Calculated properties

- Nb3In (space group Pm-3n), r2SCAN structure: HSE06 (remark: the lattice has imaginary phonons at 295 K in one or more functionals) Fermi velocity averaged over the Fermi surface 3.49 ×10⁵ m/s
- TiReSi (space group P-62m), r2SCAN structure: PBEsol Fermi velocity averaged over the Fermi surface 3.58 ×10⁵ m/s
- β-MgAgSb (space group P4/nmm), r2SCAN structure: PBEsol Fermi velocity averaged over the Fermi surface 6.89 ×10⁵ m/s
- BaCu8P4 (space group I4/m), r2SCAN structure: LAK Fermi velocity averaged over the Fermi surface 4.86 ×10⁵ m/s
- Sr3In11 (space group Immm), r2SCAN structure, axes a < b < c: LAK Fermi velocity averaged over the Fermi surface 8.17 ×10⁵ m/s
- Tl (thallium metal) (space group Im-3m), r2SCAN structure: HSE06 (remark: the lattice has imaginary phonons at 295 K in one or more functionals) Fermi velocity averaged over the Fermi surface 15.2 ×10⁵ m/s
- SnMo6Se8 (space group R-3), r2SCAN structure: PBEsol Fermi velocity averaged over the Fermi surface 1.98 ×10⁵ m/s
- Pd5SnSi (space group P4/mmm), r2SCAN structure: r²SCAN with spin–orbit coupling Fermi velocity averaged over the Fermi surface 7.38 ×10⁵ m/s
- Ti3Pd5 (space group P4/mmm), r2SCAN structure: LAK (remark: the lattice has imaginary phonons at 295 K in one or more functionals) Fermi velocity averaged over the Fermi surface 4.09 ×10⁵ m/s
- YPtP (space group P-6m2), r2SCAN structure: r²SCAN Fermi velocity averaged over the Fermi surface 6.49 ×10⁵ m/s
- Rh5Ge3 (space group Pbam), r2SCAN structure, axes c < a < b: r²SCAN Fermi velocity averaged over the Fermi surface 2.61 ×10⁵ m/s
- ZrSiTe (zirconium silicon telluride) (space group P4/nmm), r2SCAN structure: r²SCAN (remark: without dispersion, so weakly bound layers or chains may lie too far apart) Fermi velocity averaged over the Fermi surface 7.25 ×10⁵ m/s
- Nb2AlC MAX phase (space group P63/mmc), r2SCAN structure: r²SCAN with spin–orbit coupling Fermi velocity averaged over the Fermi surface 6.07 ×10⁵ m/s
- SrIn4 (space group C2/m), r2SCAN structure, axes b < c < a: r²SCAN Fermi velocity averaged over the Fermi surface 7.77 ×10⁵ m/s
- NaTl-type LiCd, r2SCAN structure: r²SCAN Fermi velocity averaged over the Fermi surface 11.5 ×10⁵ m/s
- Zr5AgPb3 (space group P63/mcm), r2SCAN structure: r²SCAN with spin–orbit coupling Fermi velocity averaged over the Fermi surface 2.69 ×10⁵ m/s
- SrHg2 (space group Imma), r2SCAN structure, axes a < b < c: PBEsol Fermi velocity averaged over the Fermi surface 6.18 ×10⁵ m/s
- Ni12P5 (space group I4/m), r2SCAN structure: LAK Fermi velocity averaged over the Fermi surface 3.01 ×10⁵ m/s
- YAgSi (space group P-62m), r2SCAN structure: r²SCAN with spin–orbit coupling Fermi velocity averaged over the Fermi surface 3.41 ×10⁵ m/s
- MgNi6Si6 (space group P6/mmm), r2SCAN structure: PBEsol Fermi velocity averaged over the Fermi surface 4.74 ×10⁵ m/s
- CaPtP (space group Pmc21), r2SCAN structure, axes a < c < b: r²SCAN with spin–orbit coupling (remark: its Fermi surface is small, so slight doping could change this greatly; it has a gap, or nearly one, in some functional, so may be no metal) Fermi velocity averaged over the Fermi surface 2.52 ×10⁵ m/s
- MgAu2Ga (space group P63/mmc), r2SCAN structure: HSE06 Fermi velocity averaged over the Fermi surface 13.4 ×10⁵ m/s
- BaCuSn2 (space group Cmcm), r2SCAN structure, axes c < a < b: LAK Fermi velocity averaged over the Fermi surface 7.03 ×10⁵ m/s
- hcp cesium, r2SCAN structure: PBEsol Fermi velocity averaged over the Fermi surface 5.65 ×10⁵ m/s
- Sc2Ru12P7 (space group P-6), r2SCAN structure: r²SCAN Fermi velocity averaged over the Fermi surface 2.30 ×10⁵ m/s
- La2Zn3Ge6 (space group Cmcm), r2SCAN structure, axes c < a < b: LAK Fermi velocity averaged over the Fermi surface 4.95 ×10⁵ m/s
- Au3In (space group Pmmn), r2SCAN structure, axes a < c < b: PBEsol Fermi velocity averaged over the Fermi surface 12.3 ×10⁵ m/s
- HfCuSi (space group Pnma), r2SCAN structure, axes b < a < c: r²SCAN with spin–orbit coupling Fermi velocity averaged over the Fermi surface 4.13 ×10⁵ m/s
- YRe2 (space group P63/mmc), r2SCAN structure: LAK Fermi velocity averaged over the Fermi surface 4.70 ×10⁵ m/s
- K2Mg5Sn3 (space group I4/mmm), r2SCAN structure: LAK Fermi velocity averaged over the Fermi surface 3.37 ×10⁵ m/s
- ZrAs2 (space group Pnma), r2SCAN structure, axes b < a < c: r²SCAN with spin–orbit coupling Fermi velocity averaged over the Fermi surface 4.84 ×10⁵ m/s
- YPt2 (space group Fd-3m), r2SCAN structure: LAK Fermi velocity averaged over the Fermi surface 5.10 ×10⁵ m/s